Calculated properties

rev-vdW-DF2//r²SCAN+rVV10 gives an inhibitor layer of trimethoxy(phenyl)silane (bound by SiPh(OMe)3 + H* → SiC8H11O2* + CH4O) on a-SiO2 slab with 4.1 surface OH per nm² (1.45 nm² cell) (remark: r2SCAN+rVV10 missed its lab check on layers' densities and losses; one patch of a glass that a learned potential made; the slab has a lower form; this layer may not form) an areal density at saturation (limit: no sites left, or further molecules bound more than 0.5 eV less strongly than the first) of 2.1 molecules per nm². RPBE//r²SCAN+rVV10 gives an inhibitor layer of 1,3-diisopropylimidazol-2-ylidene (bound by IiPr → IiPr*) on bare Cu(111) (1.48 nm² cell) (remark: r2SCAN+rVV10 missed its lab check on layers' densities and losses) an areal density at saturation (limit: no sites left, or further molecules bound more than 0.5 eV less strongly than the first) of 1.3 molecules per nm². ωB97M-V//r²SCAN+rVV10 gives an inhibitor layer of N,N-dimethylaniline (bound by PhNMe2 → PhNMe2*) on a-Al2O3 slab with 7.2 surface OH per nm² (1.11 nm² cell) (remark: r2SCAN+rVV10 missed its lab check on layers' densities and losses; another form might fill its gaps; one patch of a glass that a learned potential made; the slab has a lower form; this layer may not form) an areal density at saturation (limit: no sites left, or further molecules bound more than 0.5 eV less strongly than the first) of 0.9 molecules per nm².